* ordered Hf₀.₅Ti₁.₅CN (space group Pmm2, no. 25), +3% uniaxial strain parallel to [010]: PBEsol density of states N(E) averaged over approximately EF ± 0.2 eV 0.292 states/eV per atom, total energy per atom referenced to zero strain 14.81 meV/atom, uniaxial tensile stress (negative in compression) 14.91 GPa
* HfPtSe4 (space group P2/m): PBE+D3(BJ) average distance from the Se site to its 3 nearest neighbors 2.611 Å
* O₆Si₂Sn (space group C222, no. 21), at 4 GPa: BLYP average volume per atom 15.9 Å³/atom
* Au₃IrPd₂ (space group C2/m, no. 12): BLYP average volume per atom 17.8 Å³/atom
* spinel Cr₂Se₄Zn: SevenNet-l3i5 (machine-learned potential) average volume per atom 21.3 Å³/atom
* TaSnPtS6 (space group P3m1), at 2 GPa: vdW-DF-cx density of states N(E) averaged over approximately EF ± 0.2 eV 0.233 states/eV per atom
* Si₂SrZr (space group Amm2, no. 38): PET-OMat-S (machine-learned potential) bulk modulus B0 53 GPa
* tetragonal OSZr (space group P4/nmm, no. 129), -0.75% (001) biaxial strain: PBEsol calculated smallest valence-to-conduction band gap at the same k-point 0.634 eV
* C₃HfZr₂ (space group P3̄m1, no. 164): r2SCAN+rVV10 (remark: doubtful: it includes the strain energy of another functional's geometry) heat of formation -1.12 eV/atom
* BaCaNbO₆Ti (space group P4mm, no. 99): PBE a 4.022 Å, lattice parameter c 8.047 Å, density 5.282 g cm⁻³, ⟨dNN⟩ 2.137 Å, shortest Ba–neighbor distance in the first coordination shell 2.844 Å, largest Ba–ligand distance in the first coordination shell 2.914 Å
* ordered Ga₀.₈Al₀.₂P (space group I4̄, no. 82): PBEsol heat of formation -0.44 eV/atom
* half-Heusler IrMnSb (space group F4̄3m, no. 216), +0.75% (111) biaxial strain: PBEsol net spin moment 1.01 μ_B/atom [experiment: unstrained IrMnSb (C1_b half-Heusler, F-43m): saturation moment per atom 1.27 μB]